Simulation summary

CoSnO3 in R-3, -3% uniaxial strain along [0001], other dimensions held / PET-OMat-S (machine-learned potential) / strain energy E_s 6.460 meV/atom / axial stress under uniaxial loading (tensile positive) -6.000 GPa
CrSn2 in P6222, +1.5% biaxial strain parallel to (0001) / DFT-r2SCAN (remark: doubtful) / strain energy E_s 3.504 meV/atom / average in-plane normal stress (+ tensile, − compressive) 1.568 GPa
Ti4CoCu3 in I4mm, +1.6% biaxial strain in the (001) plane / EAM (force field) / strain energy E_s 1.559 meV/atom / average in-plane normal stress (+ tensile, − compressive) 1.045 GPa
Cd3GeS3Te in Amm2, -4.5% (001) biaxial strain, out-of-plane dimension fixed / DFT-HSE06 (remark: doubtful: two programs disagree under PBEsol) / strain energy E_s 38.07 meV/atom
Ba2La2Cu2Se3S3 in Pm, +1.5% biaxial strain in the (001) plane / DFT-r2SCAN / strain energy E_s 3.617 meV/atom / average in-plane normal stress (+ tensile, − compressive) 1.413 GPa
TiAl3Cu12 in Fmm2, uniaxial [100] strain of +0.5% / EAM (force field) (remark: doubtful: it relaxed to a cell whose proportions differ from the given one's by over 8%) / strain energy E_s 0.120 meV/atom / axial stress under uniaxial loading (tensile positive) 0.594 GPa
K2SI3Br3 in Fmm2, +0.8% biaxial strain parallel to (001) / DFT-PBEsol / strain energy E_s 0.202 meV/atom / average in-plane normal stress (+ tensile, − compressive) 0.132 GPa
TiRu2Si in Fm-3m, +1% uniaxial strain along [110], other dimensions held / PET-OMat-S (machine-learned potential) / strain energy E_s 1.657 meV/atom / axial stress under uniaxial loading (tensile positive) 3.924 GPa
ordered MgAs0.5P3.5 in P1, uniaxial [001] strain of -1% / DFT-PBEsol / strain energy E_s 0.669 meV/atom / axial stress under uniaxial loading (tensile positive) -1.056 GPa
Ba4Au2BiP in Pmmm, +3.38% shear strain between [001] and [010] / DFT-PBEsol / strain energy E_s 2.169 meV/atom / tangential stress 0.660 GPa
ZrSnPt2Se8 in P1, -2% biaxial strain parallel to (001) / r2SCAN+rVV10 / strain energy E_s 5.734 meV/atom / average in-plane normal stress (+ tensile, − compressive) -1.910 GPa
alpha-quartz SiO2 in P3221, +3.6% shear, axes [11-20] and [0001] / Vashishta (force field) / strain energy E_s 1.625 meV/atom / tangential stress 1.137 GPa
TiCo in Pm-3m, uniaxial [111] strain of -3.6% / MEAM (force field) / strain energy E_s 16.72 meV/atom / axial stress under uniaxial loading (tensile positive) -12.29 GPa
In5C3N in P63mc, +0.75% biaxial strain parallel to (10-10) / PET-OMAD-S (machine-learned potential) / strain energy E_s 1.024 meV/atom / average in-plane normal stress (+ tensile, − compressive) 1.312 GPa
D03 Fe3Ge, -1% biaxial strain parallel to (110) / DFT-PBEsol (remark: doubtful) / strain energy E_s 3.016 meV/atom
Mo in Im-3m, -1.5% biaxial strain parallel to (111) / spline MEAM (force field) / strain energy E_s 8.505 meV/atom / average in-plane normal stress (+ tensile, − compressive) -5.798 GPa
TaPd7 in I4/mmm, +3% (110) biaxial strain, out-of-plane dimension fixed / SevenNet-0 (machine-learned potential) / strain energy E_s 27.23 meV/atom / average in-plane normal stress (+ tensile, − compressive) 8.499 GPa
Nb5B6 in Cmmm, -1% biaxial strain parallel to (001) / MACE-MPA-0 (machine-learned potential) / strain energy E_s 4.193 meV/atom / average in-plane normal stress (+ tensile, − compressive) -6.152 GPa
VSe in P63/mmc, +2.4% (10-10) biaxial strain, out-of-plane dimension fixed / DFT-r2SCAN (remark: not the ground state; doubtful) / strain energy E_s 12.38 meV/atom
Ir3Cd7 in Im-3m, -1% biaxial strain in the (111) plane / CHGNet 0.3.0 (machine-learned potential) / strain energy E_s 0.796 meV/atom / average in-plane normal stress (+ tensile, − compressive) -0.661 GPa
PbSn2Se3 in Immm, +0.75% biaxial strain parallel to (001) / DFT-r2SCAN / strain energy E_s 0.969 meV/atom / average in-plane normal stress (+ tensile, − compressive) 0.708 GPa
CaAu2Sn7 in I4/mmm, +2.25% strain along the [001] axis, no transverse cell relaxation / DFT-PBEsol (remark: doubtful) / strain energy E_s 2.609 meV/atom
SrPb5Te6 in C2/m, -3% biaxial strain parallel to (001) / DFT-PBEsol / strain energy E_s 10.96 meV/atom / average in-plane normal stress (+ tensile, − compressive) -1.739 GPa
wurtzite InSb in P63mc, +3.38% shear strain between [11-20] and [0001] / r2SCAN+D3(BJ) / strain energy E_s 2.186 meV/atom / tangential stress 0.599 GPa